Simulation summary

| compound | space group | case | functional | remark | net p spin on the atom (in its PAW sphere) [electrons] |
|---|---|---|---|---|---|
| quartz (silicon(IV) oxide) | P3221 | defect pair of O-site F and O-site F, charge +1, spin 1/2, about C1 symmetry, nucleus: O with 2 Si at 1.58 to 1.64 Å, 3.38 Å from the atom with the most spin | HSE06 | this charge is never the stable one | 0.024 |